With rev-vdW-DF2//r²SCAN+rVV10, we obtain for the reaction [C4H9S]* + Y(MeCp)3 → MeCp* + [C4H9S]Y(MeCp)2 (Y(MeCp)3 = tris(methylcyclopentadienyl)yttrium) at a full inhibitor layer of butanethiol (bound by BuSH + OH* → C4H9S* + H2O; 3.3 per nm²) on amorphous HfO2 with 6.7 OH/nm² (1.19 nm² cell) (remark: not checked against measurements; crowded by its periodic images; from a constrained structure, not a true saddle; one patch of a glass that a learned potential made) an ETS − EIS, with the adsorbed state as initial state (IS) of 1.44 eV.
Calculations on the reaction [C6H6N]* + MoCl5 → Cl* + [C6H6N]MoCl4 at a full inhibitor layer of aniline (bound by aniline → C6H6N* + H*; 3.6 per nm²) on bare Si-Co-Si-terminated CoSi2(111) surface (1.10 nm² cell) with optB88-vdW//r²SCAN+rVV10 (remark: not checked against measurements) yield a reaction energy with the products still adsorbed, referenced to the separated reactants of 0.47 eV and a ΔEr for non-interacting reactants going to non-interacting products of 0.17 eV.
With transition-state theory on HSE06-D3(BJ)//r²SCAN+rVV10, we obtain for tricarbonyl(trimethylenemethane)ruthenium adsorbed on a full inhibitor layer of (dimethylamino)trimethylsilane (bound by SiMe3(NMe2) + H* → SiC3H9* + C2H7N; 2.3 per nm²), less one molecule per cell, on rutile SnO2(110) terminated by 4.7 terminal and 4.7 bridging OH groups per nm² (1.29 nm² cell) (remark: not checked against measurements; sensitive to the slab's thickness; with estimated vibrations) an activation energy of non-dissociative desorption at 250 °C (Arrhenius) of 0.64 eV, a log10 of the rate constant for non-dissociative desorption in s⁻¹ at 150 °C of 9.9, a log10 of the rate constant for non-dissociative desorption in s⁻¹ at 250 °C of 11.4 and a log10 of the rate constant for non-dissociative desorption in s⁻¹ at 350 °C of 12.3.
With transition-state theory on r²SCAN+rVV10, we obtain for the reaction CH3S* → CH3* + S* at a full inhibitor layer of methanethiol (bound by MeSH → CH3S* + ½ H2; 8.1 per nm²) on W (110), bare (1.48 nm² cell) (remark: this method missed its lab check on layers' densities and losses; a higher saddle may lie on the way; other bonds change too; the products may lie far above their lowest places; with estimated vibrations) a log10(k_rev/s⁻¹) at 250 °C of 6.5.
Calculations on HfCl4 adsorbed on a full inhibitor layer of acetic acid (bound by AcOH + OH* → C2H3O2* + H2O; 4.5 per nm²), less one molecule per cell, on hydroxylated monoclinic ZrO2(-111) with 4.5 bridging OH nm⁻² (1.33 nm² cell) with rev-vdW-DF2//r²SCAN+rVV10 (remark: not checked against measurements) yield an adsorption energy of the intact molecule, negative when bound of -1.85 eV.
Calculations on the reaction RuCpEt(CO)2 → Ru(C5H5)Et(CO)* + CO* (RuCpEt(CO)2 = dicarbonyl(cyclopentadienyl)(ethyl)ruthenium) at a full inhibitor layer of acetic acid (bound by AcOH → C2H3O2* + ½ H2; 5.6 per nm²), less one molecule per cell, on clean TiN (100) facet (1.78 nm² cell) with rev-vdW-DF2//r²SCAN+rVV10 (remark: not checked against measurements) yield a ΔETS (vs. separated reactants) of 0.92 eV, an ETS − EIS, with the adsorbed state as initial state (IS) of 1.95 eV, a change in transition-state energy on inhibition, inhibited minus uninhibited, most favourable site on each surface of 1.11 eV and a reaction energy with the products still adsorbed, referenced to the separated reactants of 0.71 eV.
Calculations on the reaction MoO2Cl2 → MoO2Cl* + Cl* at a full inhibitor layer of bis(dimethylamino)dimethylsilane (bound by SiMe2(NMe2)2 → SiC4H12N* + C2H6N*; 1.3 per nm²), less one molecule per cell, on bare cubic TaN(100), distorted (1.54 nm² cell) with rev-vdW-DF2//r²SCAN+rVV10 (remark: not checked against measurements; its electronic state is in doubt; other bonds change too; the ideal slab's distortion is peculiar to this cell) yield a reaction energy with the products still adsorbed, referenced to the separated reactants of -6.28 eV.
Calculations on bis(cyclopentadienyl)ruthenium adsorbed on Si(100)-(2×1):Cl with one Cl per dimer atom (1.18 nm² cell, gas at 10 Pa) with transition-state theory on optB88-vdW//r²SCAN+rVV10 (remark: not checked against measurements) yield a log10(equilibrium coverage) of the molecularly adsorbed species at 250 °C, as a fraction of sites and with reactions neglected of -6.8.
With r²SCAN+rVV10, we obtain for the reaction [C4H11O3P]* + Ru(tmm)(CO)3 → [C4H11O3P]Ru(tmm)(CO)2* + CO (Ru(tmm)(CO)3 = tricarbonyl(trimethylenemethane)ruthenium) at a full inhibitor layer of butylphosphonic acid (bound by BuPO3H2 + OH* → PC4H10O3* + H2O; 3.8 per nm²), less one molecule per cell, on native-oxide model for ruthenium consisting of a disordered RuO2 layer on Ru(0001) with 3.8 OH per square nanometre (1.57 nm² cell) (remark: an unconfirmed saddle; one patch of a glass that a learned potential made; the reference layer relaxed to a lower form) a d(Ru–O) of the reacting pair at the TS of 2.22 angstrom and a d(Ru–C) of the reacting pair at the TS of 2.68 angstrom.
Calculations on the reaction Hf(NMe2)4 → C8H23HfN4* + H* (by C-H scission; Hf(NMe2)4 = tetrakis(dimethylamido)hafnium) at a full inhibitor layer of p-toluidine (bound by toluidine → C7H8N* + ½ H2; 1.9 per nm²), less one molecule per cell, on bare Ru(0001) (1.57 nm² cell) with r²SCAN+rVV10 yield a d(C–H) of the reacting pair at the TS of 1.47 angstrom, a d(H–Ru) of the reacting pair at the TS of 1.69 angstrom and a d(C–Ru) of the reacting pair at the TS of 2.28 angstrom.
With transition-state theory on optB88-vdW//r²SCAN+rVV10, we obtain for the reaction [C6H5O]* + HfCl4 → Cl* + [C6H5O]HfCl3 at a full inhibitor layer of phenol (bound by phenol + OH* → C6H5O* + H2O; 4.1 per nm²), less one molecule per cell, on amorphous SiO2 with 4.1 OH/nm² (1.45 nm² cell, gas at 10 Pa) (remark: not checked against measurements; an unconfirmed saddle; one patch of a glass that a learned potential made; the slab has a lower form; with estimated vibrations) a log10 of net reaction events per site per second at 150 °C, disregarding competing reactions of -8.5, a log10 of net reaction events per site per second at 250 °C, disregarding competing reactions of -7.1 and a log10 of net reaction events per site per second at 350 °C, disregarding competing reactions of -6.1.
With transition-state theory on optB88-vdW//r²SCAN+rVV10, we obtain for the reaction [C6H5N]H* + Al(iBu)3 → [C6H5N]Al(iBu)2* + isobutane (Al(iBu)3 = triisobutylaluminium) at a full inhibitor layer of aniline (bound by aniline → C6H6N* + ½ H2; 5.4 per nm²), less one molecule per cell, on bare Cu(111) (1.48 nm² cell, gas at 10 Pa) (remark: not checked against measurements; a lower path may exist; from a constrained structure, not a true saddle; with estimated vibrations) a lg(k/s⁻¹) for the reaction starting from the adsorbed state, 250 °C of -20.1.